N2H4 adsorbed on Ru(0001) precovered with 1.3 (Cp) per nm², 1.59 nm² cell / rev-vdW-DF2 (remark: this method missed its lab check on clean surfaces; the clean surface's cell may differ in width) / ΔΔE_ads vs. clean surface (positive = weaker binding): 0.29 eV